DFT results

formula  space group  expt.  theory  result
Li<sub>3</sub>PO<sub>4</sub> (lithium phosphate)  I-42m  Li3PO4 (phase not stated): refractive index 1.55 (at 589 nm, least principal value)  r2SCAN+D3(BJ)  mean electronic relative permittivity 2.457; long-wavelength refractive index (mean over directions) 1.567; birefringence (extraordinary less ordinary index) 0.006
Sn2Pb2S3Se  Pmmm  -  DFT-LDA  shear modulus (Hill average) 32.43 GPa; Young's modulus (Hill average) 83.62 GPa; highest zone-centre vibration of the computed cell 219.6 cm⁻¹; Poisson's ratio (Hill average) 0.289; longitudinal speed of sound in a polycrystal 3.972 km/s; transverse speed of sound in a polycrystal 2.162 km/s